Simulation summary

Within RPA@r²SCAN, Sc2NiP (Amm2) is found to have a formation energy of -1.08 eV per atom.